- ordered In$_{0.25}$Al$_{0.75}$As [P$\bar{4}$3m, cubic], Re-for-In substitution, ordered phase of the alloy: HSE06 distance from the Re atom to its nearest neighbour, As (charge -1) 2.54 Å, displacement of the Re atom from the lattice site (charge -1) 0.01 Å